DFT results

| formula | symmetry | system | theory | result |
|---|---|---|---|---|
| TiNiCuZn | F-43m | Cd substituting for Cu, 1 in 8 | r2SCAN | lattice constant a 5.917 Å; mean distance from the doped site to its 8 nearest neighbours 2.659 Å; change in volume per atom 2.121 % |
| PbHgZn2Te4 | Pmm2, no. 25 | - | r2SCAN | lattice constant a 4.496 Å; lattice constant b 9.128 Å; lattice constant c 6.722 Å |
| TaIr4Al5 | P4/mmm, no. 123 | Zr-for-Ta substitution (ZrTa), 1 in 4 | r2SCAN | lattice constant a 2.960 Å; lattice constant c 16.14 Å; mean distance from the doped site to its 12 nearest neighbours 2.920 Å; change in volume per atom 0.805 % |
| Cu2ZnSnSe4 | I-42m | Y substituting for Sn, 1 in 4 | r2SCAN | lattice constant a 5.713 Å; lattice constant c 11.44 Å; mean distance from the doped site to its 4 nearest neighbours 2.706 Å; change in volume per atom 1.006 % |
| InGaAl3P5 | P1, no. 1 | - | r2SCAN | lattice constant a 3.923 Å; lattice constant b 5.561 Å; lattice constant c 10.39 Å |
| In8Te3Se3S2 | Pm | - | r²SCAN+D3(BJ) | lattice constant a 7.081 Å; lattice constant b 4.102 Å; lattice constant c 17.32 Å |
| TlAu3O6 | C2/m, no. 12 | - | r²SCAN+rVV10 | lattice constant a 10.54 Å; lattice constant b 6.728 Å; lattice constant c 4.057 Å |
| Fe2Co3Ni3 | P-1 | - | PBEsol | lattice constant a 2.453 Å; lattice constant b 4.285 Å; lattice constant c 8.176 Å; density 9.115 g/cm³; mean distance to the nearest neighbour 2.452 Å; mean distance from Ni to its 12 nearest neighbours 2.461 Å |